Simulation summary

HISS predicts that Ga$_3$As$_2$Sb (#157) has a computed direct band gap of 0.737 eV.

PBEsol gives Pt substituting for Ag (4-fold site) in Ag2SiS3 (P21/c) (6.25% Pt) a net spin magnetisation per cell of 1 μB and a maximum atom-resolved spin moment of 0.321 μB.

r²SCAN gives TaNb$_2$W$_2$Si$_{10}$ (#69) a DOS near E$_F$ (about ±0.4 eV) of 0.222 states/eV per atom.

DD-r2SCANH gives a Ca dopant on a Sc site (Ca$_\text{Sc}$) in ScCrS$_3$ (#148) (1 of 6 replaced) a computed widest band gap in the vicinity of the Fermi level of 1.395 eV, a computed gap between the highest occupied and lowest unoccupied levels of 0.032 eV, a net spin magnetisation per cell of 17 μB and a maximum atom-resolved spin moment of 2.928 μB.

r2SCAN+D3(BJ)-ATM predicts that a freestanding sheet of TaOI$_2$ has an ionisation energy of 5.28 eV.

MACE-MPA-0 (machine-learned potential) predicts that Ti$_2$Se$_3$ (#167) has an elastic tensor component C$_{44}$ of 42.00 GPa, a Poisson's ratio (Voigt–Reuss–Hill average) of 0.297, a longitudinal sound velocity v$_l$ (polycrystalline) of 4.629 km/s, a speed of sound (shear waves, polycrystal) of 2.488 km/s and a θ$_D$ from elastic constants of 300.1 K.

rVV10 gives a freestanding sheet of MoTlOI$_4$ (#5) (1L) (remark: not the ground state) a net magnetization of 0.14 μ_B/atom.

MACE-MPA-0 (machine-learned potential) gives BaPd8P2 (C2/m) an atomic volume of 17.2 Å³ per atom.

r²SCAN predicts that Ag$_2$ZnCl$_4$ (#82) has an a-axis length of 5.713 Å and a length of lattice vector c of 10.96 Å.

PBEsol predicts that a neutral Si vacancy in Zr2MoSi2 (P4/mbm) (30-atom cell) has a DOS near E$_F$ (about ±0.4 eV) of 0.488 states/eV per atom.

HSE06 gives K$_2$Rb$_3$AuO$_2$Te (#25) a Voigt–Reuss–Hill shear modulus of 10.11 GPa, a VRH Young's modulus of 26.29 GPa, an excess enthalpy over a mechanical mixture of P4/mmm K$_5$AuO$_2$Te and P4/mmm Rb$_5$AuO$_2$Te of 7.817 meV/atom, a Poisson's ratio (Voigt–Reuss–Hill average) of 0.300, a longitudinal sound velocity v$_l$ (polycrystalline) of 3.011 km/s and a speed of sound (shear waves, polycrystal) of 1.610 km/s.

HSE06 predicts that V$_2$Fe (#164) has a computed E$_{gap}$ of 0.00 eV.

rVV10 gives TaWS$_4$ (#59) a B$_0$ of 57 GPa.

HSE06 predicts that a CsSnBi(10$\bar{1}$0) slab (#186) (slab thickness = 4.0 Å) has a computed direct band gap of 0.688 eV.

r²SCAN gives a (001)-oriented slab of Ti$_2$Co (~10 Å slab cut parallel to the {100} planes of the cubic parent structure) (remark: doubtful) an E$_{vac}$ − E$_F$ of 3.79 eV.

r²SCAN predicts that Mg substituting for Ag (6-fold site) in LaAg5 (P6/mmm) (1 in 30) has an a-axis length of 5.619 Å, a length of lattice vector c of 4.677 Å, a doped-site bond distance d$_{avg}$, averaged over the 6 nearest neighbours of 2.848 Å and a change in average atomic volume of 0.353 %.

r²SCAN gives a (100)-oriented slab of Ba$_2$TiSe$_4$ (around 7 Å in thickness, indices relative to the ordered structure's axes, outermost Se exchanged for Te) (remark: doubtful: the smearing may have much effect on the result) a maximum atom-resolved spin moment of 0.280 μB.

r²SCAN gives a Hf dopant on a Zr site (Hf$_\text{Zr}$) in gamma-zirconium monohydride (dopant: Hf, 25%) an a-axis length of 3.239 Å, a length of lattice vector c of 4.922 Å, a doped-site bond distance d$_{avg}$, averaged over the 4 nearest neighbours of 2.012 Å and a change in average atomic volume of -1.616 %.

HSE06 predicts that a NbCuSn(010) slab (#62) (slab thickness = 3.9 Å) (remark: doubtful: it includes the strain energy of another functional's geometry) has a specific surface energy of 1.45 J/m2.

HSE06 predicts that Ni$_{10}$PbSiAs$_2$ (#139) has a DOS near E$_F$ (about ±0.4 eV) of 0.391 states/eV per atom.

MS0 gives a Nb$_3$Se$_4$(0001) slab (#176) (slab thickness = 3.4 Å) (remark: doubtful: it includes the strain energy of another functional's geometry) a specific surface energy of 0.57 J/m2.

r²SCAN gives an As dopant on a Se site (As$_\text{Se}$) (site 1 of 2) in manganese selenide (#166) (1 of 12 replaced) (remark: not the ground state) a DOS near E$_F$ (about ±0.4 eV) of 0.435 states/eV per atom, a spin polarisation of the electronic states near the Fermi level of 11.11 %, a net spin magnetisation per cell of 54.38 μB and a maximum atom-resolved spin moment of 4.247 μB.

PBEsol predicts that a Mg$_2$LaSnGe(100) slab (#107) (slab thickness = 13.2 Å) has a DOS near E$_F$ (about ±0.2 eV) of 0.663 states/eV per atom.

SevenNet-0 (machine-learned potential) predicts that a neutral Sr interstitial (Sr$_\text{i}$) in Sr$_2$MgAu$_3$Al$_4$ (#115) (supercell size: 30 atoms, reference: pure elements) has a defect formation enthalpy ΔH$_f$ of 2.43 eV.

LDA gives a Mg dopant on an Ag site (Mg$_\text{Ag}$) in Na$_2$AgSbCl$_6$ (#146) (1 of 4 replaced) (remark: doubtful: the moment doesn't fit the electron count, so bands are partly filled on this k-mesh) a net spin magnetisation per cell of 0.750 μB and a maximum atom-resolved spin moment of 0.202 μB.

r²SCAN gives a Ba$_5$CaMg$_4$(110) slab (#123) (slab thickness = 12.2 Å) a specific surface energy of 0.41 J/m2.

r²SCAN predicts that a double perovskite strontium cobalt tungstate(100) slab (#87) (slab thickness = 5.5 Å) (remark: not the ground state) has a maximum atom-resolved spin moment of 2.376 μB.

HSE06 gives NaLi$_2$CrO$_4$ (#121) a net magnetization of 0.12 μ_B/atom.

HSE06 predicts that a Si dopant on a C site (Si$_\text{C}$) in hexagonal tungsten carbide (#187) (dopant: Si, 12.5%) has a DOS near E$_F$ (about ±0.4 eV) of 0.134 states/eV per atom.

MACE-MPA-0 (machine-learned potential) predicts that a Ga dopant on an Au site (Ga$_\text{Au}$) in LaAu$_2$ZnAl$_2$ (#12) (1 of 8 replaced) has an energy of substitution of 0.63 eV.

mBEEF predicts that VNi$_2$Zn (#123) has a DOS near E$_F$ (about ±0.2 eV) of 0.604 states/eV per atom and a mean Fermi velocity ⟨v$_F$⟩ of 3.926 10⁵ m/s.

r²SCAN predicts that a Ru$_4$RhPt$_3$(110) slab (#99) (slab thickness = 5.7 Å) has an average nearest-neighbour interatomic distance of 2.608 Å, a film thickness (nucleus to nucleus) of 3.810 Å and a shortest nearest-neighbor distance of 2.520 Å.